Compound & System & Theory & Remark & Result \\
\hline
SiO2(101) (α-cristobalite, single SiOH: 4.9 nm⁻²) & surface O atom (bonded to Si, and to C of the adsorbate; 0.3 Å below the adsorbate-free surface's top heavy atom) beside reacted CH2 (turned into CH3 (with H from the slab, on O)), coverage 0.61 × 10¹⁴ cm⁻² & r2SCAN ΔSCF on r2SCAN+rVV10 geometries & its lab check passed, but had no case like this; other products may be lower & E_B(O 1s) (adsorbate-free surface E_vac = 0, calibrated to one experimental line) 538.25 eV; O 1s CLS relative to the substrate component 0.28 eV; initial-state component of the O 1s binding energy shift with respect to the substrate line 0.13 eV; O 1s XPS shift due to final-state effects, measured from the substrate's own peak 0.15 eV \\
hydroxylated α-Al2O3(0001), with 15.3 bridging OH per nm² & surface O atom (bonded to H and 2 Al, and to Ti of the adsorbate; donating 2 H bonds to O; level with the adsorbate-free surface's top heavy atom; one of 3 alike) beside intact adsorbed TiCl4, coverage 0.73 per nm² & r2SCAN ΔSCF on r2SCAN+rVV10 geometries & its lab check passed, but had no case like this & E_B(O 1s) (adsorbate-free surface E_vac = 0, calibrated to one experimental line) 535.95 eV; O 1s CLS relative to the substrate component 1.71 eV; initial-state component of the O 1s binding energy shift with respect to the substrate line 1.46 eV; O 1s XPS shift due to final-state effects, measured from the substrate's own peak 0.25 eV \\
hydroxylated m-HfO2(-111) slab with 2.3 singly coordinated and 2.3 bridge-bonded OH groups per nm² of surface & surface O atom (bonded to 3 Hf, and to O of the adsorbate; 1.3 Å below the adsorbate-free surface's top heavy atom) beside adsorbed atomic O, coverage 0.76 × 10¹⁴ cm⁻² & HSE06 ΔSCF on r2SCAN+rVV10 geometries & its lab check passed, but had no case like this; less sure, as electrons probably drifted into a level that the hole pulls down & E_B(O 1s) (adsorbate-free surface E_vac = 0, calibrated to one experimental line) 537.60 eV; O 1s CLS relative to the substrate component 2.41 eV \\
Si(100)-2×1 surface saturated with H–Si–Si–OH dimers, all oriented the same way within a row & O atom (in C7H6O; bonded to C, and to Si of the surface) of reacted benzaldehyde (inserted into a surface Si-Si bond), coverage 0.85 × 10¹⁴ cm⁻² & PBEsol ΔSCF on r2SCAN+rVV10 geometries & its lab check passed, but had no case like this; other products may be lower & E_B(O 1s) (adsorbate-free surface E_vac = 0, calibrated to one experimental line) 536.22 eV \\